Calculated properties

Within r2SCAN+rVV10, a film of Ti$_2$AlN(0001) on ThO$_2$(111) (remark: this method failed a lab check: work of separation) is found to have a work of separation per unit area of 1.94 J m-2.
a film of CdGeAs$_2$(100) on MgSe(100) was studied in r2SCAN+rVV10 with HSE06 band edges, where its hole barrier from CdGeAs$_2$ into MgSe equals 1.49 eV and its electron barrier from MgSe into CdGeAs$_2$ equals -0.588 eV.